We ran PBEsol on tetragonal Co5 Mn2 Pt1 (P4mm) (biaxially strained by +2% in the (110) plane) and found that its strain along the (110) plane normal is -1.793 %.
We ran r2SCAN on tetragonal Hf5 N8 Sc2 Zr1 (I4/mmm) (biaxially strained by -2% in the (110) plane) and found that its strain along the (110) plane normal is 0.820 %.
When CuO (P42/mmc) (+0.75% biaxial strain in the (110) plane) is calculated with r2SCAN, the strain along the (110) plane normal is -1.396 %.
We ran HSE06 on tetragonal Cd1 Pb2 S3 (I4/mmm) (biaxially strained by +1.5% in the (110) plane) and found that its strain along the (110) plane normal is -0.329 %.
When D022 NbAl3 (I4/mmm) (-1% biaxial strain in the (110) plane) is calculated with r2SCAN, the strain along the (110) plane normal is 0.267 %.
When tetragonal Rh2 Si2 U1 (I4/mmm) (biaxially strained by +2.4% in the (110) plane) is calculated with PBEsol, the strain along the (110) plane normal is -0.982 %.
We ran PBEsol on Mn3CoGa4 (P4/mmm) (-1% biaxial strain in the (110) plane) and found that its strain along the (110) plane normal is 1.001 %.
When tetragonal Ce3 La3 Mg1 Sn1 (P-4m2) (biaxially strained by +1% in the (110) plane) is calculated with PBEsol, the strain along the (110) plane normal is -0.560 %.
When tetragonal Ge1 La4 Mg3 (P4/mmm) (biaxially strained by +1% in the (110) plane) is calculated with r2SCAN, the strain along the (110) plane normal is -0.550 %.
We ran r2SCAN on tetragonal Al4 Ir1 Rh3 (P4/mmm) (biaxially strained by +2% in the (110) plane) and found that its strain along the (110) plane normal is -1.489 %.
We ran HSE06 on tetragonal SrTiO₃ (I4/mcm) (biaxially strained by +0.75% in the (110) plane) and found that its strain along the (110) plane normal is -0.465 %.
We ran r2SCAN on NiPdAuZn3 (I4/mmm) (-1.5% biaxial strain in the (110) plane) and found that its strain along the (110) plane normal is 2.257 %.